| compound | symmetry | system | functional | remark | result |
|---|---|---|---|---|---|
| Pd3ScMg2 | No. 123 | -1.5% uniaxial strain along [110] | PET-OMAD-S (machine-learned potential) | - | lowest optical phonon frequency at Γ (imaginary shown as negative) 86.62 cm⁻¹ |
| palladium(IV) oxide (PdO2) | No. 164 | - | PET-MAD-S 1.6+D3(BJ) (machine-learned potential) | - | lowest optical phonon frequency at Γ (imaginary shown as negative) 502.6 cm⁻¹ |
| MoCa2O5 | No. 5 | at 9 GPa | PET-OMAD-S (machine-learned potential) | - | lowest optical phonon frequency at Γ (imaginary shown as negative) 153.9 cm⁻¹ |
| RuInCsH6 | No. 149 | - | r2SCAN+D3(BJ)-ATM | - | lowest optical phonon frequency at Γ (imaginary shown as negative) 37.25 cm⁻¹; mean high-frequency relative permittivity 4.236; zero-frequency electronic refractive index (directional average) 2.058; birefringence (n_e − n_o) -0.356 |
| MoW2TaP4 | No. 5 | - | SevenNet-0 (machine-learned potential) | - | lowest optical phonon frequency at Γ (imaginary shown as negative) 50.78 cm⁻¹ |
| potassium aurate(III) (KAuO2) | No. 63 | - | r²SCAN | - | lowest optical phonon frequency at Γ (imaginary shown as negative) 82.12 cm⁻¹; mean high-frequency relative permittivity 3.486; zero-frequency electronic refractive index (directional average) 1.867 |
| AlGaLi2Se4 | No. 121 | - | MACE-MPA-0 (machine-learned potential) | - | lowest optical phonon frequency at Γ (imaginary shown as negative) 74.94 cm⁻¹ |
| Ga5InB2N8 | No. 160 | - | PBEsol | - | lowest optical phonon frequency at Γ (imaginary shown as negative) 48.36 cm⁻¹ |
| ReTaS3Te | No. 156 | - | rVV10 | - | lowest optical phonon frequency at Γ (imaginary shown as negative) 24.48 cm⁻¹ |
| Ga3InAsSb3 | No. 160 | - | PET-OMat-S (machine-learned potential) | - | lowest optical phonon frequency at Γ (imaginary shown as negative) 30.93 cm⁻¹ |
| AlCoPtZr | No. 216 | - | PET-OMat-S (machine-learned potential) | not the ground state | lowest optical phonon frequency at Γ (imaginary shown as negative) 124.3 cm⁻¹ |
| Mg2GaPN4 | Pmn21 | +1.6% biaxial strain in the (001) plane | PBEsol | - | lowest optical phonon frequency at Γ (imaginary shown as negative) 147.5 cm⁻¹; mean high-frequency relative permittivity 4.794; zero-frequency electronic refractive index (directional average) 2.189 |
| Zn8Mg | No. 139 | - | PBEsol | - | lowest optical phonon frequency at Γ (imaginary shown as negative) 65.92 cm⁻¹ |
| Cs2OsO2F4 | C2/m | +2.4% uniaxial strain along [001], other dimensions held | r²SCAN | - | lowest optical phonon frequency at Γ (imaginary shown as negative) 53.20 cm⁻¹; mean high-frequency relative permittivity 2.565; zero-frequency electronic refractive index (directional average) 1.602 |
| Rb2AsBr5 | No. 107 | - | r²SCAN | - | lowest optical phonon frequency at Γ (imaginary shown as negative) 21.06 cm⁻¹; mean high-frequency relative permittivity 3.265; zero-frequency electronic refractive index (directional average) 1.807; birefringence (n_e − n_o) -0.200 |
| Cu2Si | No. 129 | - | PET-OMat-S (machine-learned potential) | - | lowest optical phonon frequency at Γ (imaginary shown as negative) 92.32 cm⁻¹ |
| BiCd2ScO6 | No. 146 | - | PBEsol | - | lowest optical phonon frequency at Γ (imaginary shown as negative) 90.11 cm⁻¹ |
| Cs3F2Br | No. 164 | -1.5% biaxial strain in the (10-10) plane | r²SCAN | - | lowest optical phonon frequency at Γ (imaginary shown as negative) 41.87 cm⁻¹; mean high-frequency relative permittivity 2.449; zero-frequency electronic refractive index (directional average) 1.565 |
| Mo3WTe8 | No. 44 | +3% biaxial strain in the (010) plane, other dimensions held | r2SCAN+rVV10 | - | lowest optical phonon frequency at Γ (imaginary shown as negative) 20.13 cm⁻¹ |
| Ga5FeHf | No. 123 | -1.2% uniaxial strain along [100] | PET-OMAD-S (machine-learned potential) | - | lowest optical phonon frequency at Γ (imaginary shown as negative) 84.50 cm⁻¹ |
| HgBaF4 | No. 123 | - | BLYP | - | lowest optical phonon frequency at Γ (imaginary shown as negative) 75.86 cm⁻¹ |
| Pd4AuSn | C2/m | -1.5% uniaxial strain along [001] | r²SCAN | - | lowest optical phonon frequency at Γ (imaginary shown as negative) 92.59 cm⁻¹ |
| strontium aluminum niobate (Sr2AlNbO6) | No. 87 | - | r²SCAN | doubtful | lowest optical phonon frequency at Γ (imaginary shown as negative) 43.58 cm⁻¹; mean high-frequency relative permittivity 4.237; zero-frequency electronic refractive index (directional average) 2.058 |
| SnPb4S4Se | No. 166 | +2% biaxial strain in the (0001) plane | GAM | - | lowest optical phonon frequency at Γ (imaginary shown as negative) -92.74 cm⁻¹ |
| Cu2BeBrCl3 | No. 8 | -2.4% biaxial strain in the (010) plane | PET-OMat-S (machine-learned potential) | - | lowest optical phonon frequency at Γ (imaginary shown as negative) 49.55 cm⁻¹ |
| Hg2SnSiAs4 | I-4 | +2% biaxial strain in the (001) plane | PBEsol | - | lowest optical phonon frequency at Γ (imaginary shown as negative) 23.26 cm⁻¹ |
| cubic MoBaO3 | - | +2.4% biaxial strain in the (001) plane | HSE06 | - | lowest optical phonon frequency at Γ (imaginary shown as negative) 132.5 cm⁻¹ |
| CdZn3Cu2Ru2 | No. 69 | +2% biaxial strain in the (001) plane | SevenNet-0 (machine-learned potential) | - | lowest optical phonon frequency at Γ (imaginary shown as negative) 43.09 cm⁻¹ |
| Pb3S2BrCl | No. 8 | - | r²SCAN | - | lowest optical phonon frequency at Γ (imaginary shown as negative) 36.41 cm⁻¹ |
| Ca3WO6 | P21/c | +1.2% biaxial strain in the (100) plane | HSE06 | - | lowest optical phonon frequency at Γ (imaginary shown as negative) 75.52 cm⁻¹ |
| GaSCl | P21/m | on the lattice of AlSCl | PET-OMat-S+D3(BJ) (machine-learned potential) | - | lowest optical phonon frequency at Γ (imaginary shown as negative) 60.60 cm⁻¹ |
| GaClBrI | No. 11 | - | r2SCAN+D3(BJ) | - | lowest optical phonon frequency at Γ (imaginary shown as negative) 15.13 cm⁻¹ |